Computed values

compound  space group  functional  L*  a* (CIELAB colour)  CIE b*  C*
orthorhombic Zn₄Pt₂LaCa  No. 38  DFT (r2SCAN)  79  3  3  5
monoclinic Zn₈AuNi₂  No. 12  DFT (r2SCAN)  84  0.00  0.00  0.00